ordered Ge1.5Si1.5N4 [Cc, No. 9], -1% (100) biaxial strain | PBE | volume: 11.6 Å³/atom
In2GaAlN4 (indium gallium aluminum nitride) [Cm, No. 8] | PBEsol | volume: 13.1 Å³/atom
Ag2TaNbO6 (silver tantalum niobium oxide) [R3, No. 146], under 6 GPa pressure | PBEsol | volume: 11.6 Å³/atom
Sr2MnFeO6 (strontium manganese iron oxide) [P4/mmm, No. 123], +0.75% (001) biaxial strain | SevenNet-l3i5 (machine-learned potential) | volume: 12.0 Å³/atom
MgZn2O3 (magnesium zinc oxide) [P63mc, No. 186] | PBEsol | volume: 11.9 Å³/atom
RuNiAl2 [P4/mmm] | LAK | volume: 12.9 Å³/atom
NaRbNbSe2 (sodium rubidium niobium selenide) [P3m1, No. 156] | PET-OMat-S (machine-learned potential) | volume: 28.6 Å³/atom
Ag3CuIn8 intermetallic [C222, No. 21], -2.4% uniaxial deformation along [100] | r²SCAN | volume: 21.6 Å³/atom
BaTaO3 (barium tantalum oxide) [Pm-3m, No. 221] | PBEsol | volume: 13.6 Å³/atom
Lu2ScInN4 (lutetium scandium indium nitride) [I-4m2, No. 119], -0.75% (110) biaxial strain | MACE-MPA-0 (machine-learned potential) | volume: 12.5 Å³/atom
K2BiNbO6 [P4/mmm], at 10 GPa | revPBE | volume: 13.7 Å³/atom
PbNdZnTaO6 [F-43m] | LAK | volume: 13.1 Å³/atom
BaSr2Sn3O9 (barium strontium tin oxide) [P4/mmm, No. 123], +1.6% uniaxial deformation along [110] | PBEsol | volume: 13.7 Å³/atom
ThLa intermetallic [Pm-3m, No. 221] | PBEsol | volume: 31.8 Å³/atom
SiTi [I-4m2, No. 119] | PET-OMAD-S (machine-learned potential) | volume: 15.5 Å³/atom
Sn2GeC [P-4m2, No. 115], under 4 GPa pressure | PBE | volume: 21.5 Å³/atom